Calculated properties

With DFT-PBEsol, we obtain for a 5-atom Ta cluster on bare Si(100), with buckled dimers (p(2×2)) (lowest form found, unreacted with the surface) (remark: the same calculation in r2SCAN+rVV10 missed its lab check; an atom lies within the surface; a larger cell may hold a lower, longer shape; rests on an intact structure that is metastable against reacting with the surface) an energy per atom relative to the bulk metal of 1.07 eV, a binding energy per atom against free atoms (positive if bound) of 7.87 eV and an energy to split into adsorbed clusters of 3 and 2 atoms of 2.35 eV.